Crystal, Symmetry, Case, Theory, Calculated band gap [eV]
Cl6CuNb, #1, -, hybrid DFT (HSE06), 1.85
Ni3ZnGaGe, P-6m2, no spin, DFT (r2SCAN), 0.00
AcBrTe, #59, -, DFT (r2SCAN), 2.67
ClMnSbSe2, #12, -, hybrid DFT (HSE06), 1.87
BGeLiO4, #82, -, hybrid DFT (HSE06), 6.81
SrGa2IBr5, P212121, -, r²SCAN+rVV10, 3.55
Ba4CdPb6, #187, -, r²SCAN+rVV10, 0.00
CsLaO2, P63/mmc, -, DD-RSH-CAM with spin-orbit coupling, 5.50